## Sr2OsRuFe2Si4 [C222]
MACE-MPA-0 (machine-learned potential) results
remark: not the ground state
G_VRH: 56.64 GPa
E_Hill: 135.6 GPa
Poisson's ratio (Voigt–Reuss–Hill average): 0.197
polycrystalline longitudinal elastic wave velocity v_l: 4.849 km/s
v_t (polycrystal): 2.978 km/s
θ_D from the mean sound velocity: 373.7 K

## Be2Zn2TeSe3 [C2]
PET-MAD-S 1.6 (machine-learned potential) results
G_VRH: 38.29 GPa
E_Hill: 95.39 GPa
ω_max(Γ) of the simulation cell: 497.6 cm^-1
mixing enthalpy with respect to I-42d BeZnTe2 and I-42d BeZnSe2: 20.46 meV atom⁻¹
Poisson's ratio (Voigt–Reuss–Hill average): 0.246
polycrystalline longitudinal elastic wave velocity v_l: 4.740 km/s

## SnPb5SiC [I-4]
PET-OMat-S (machine-learned potential) results
G_VRH: 14.20 GPa
E_Hill: 38.00 GPa
single-crystal elastic constant C11: 51.99 GPa
single-crystal elastic constant C12: 34.84 GPa
single-crystal elastic constant C13: 32.25 GPa
single-crystal elastic constant C33: 50.24 GPa

## Mg5S2SeTe2 [R3m]
PET-OMat-S (machine-learned potential) results
G_VRH: 14.42 GPa
E_Hill: 38.79 GPa
single-crystal elastic constant C11: 62.47 GPa
single-crystal elastic constant C12: 33.07 GPa
single-crystal elastic constant C13: 28.48 GPa
single-crystal elastic constant C33: 71.05 GPa